DFT results

DFT (r2SCAN) gives P on C's site with added H near the interface of SiO2 on 4H-SiC(11-20) (2.1 Å into the 4H-SiC from interface 1) (remark: one site in one model; one charge is only metastable; the same calculation in HSE06 missed its lab check) a (0/-1) charge transition level above the VBM of 4H-SiC of 3.51 eV and a (0/-2) charge transition level above the VBM of 4H-SiC of 2.98 eV.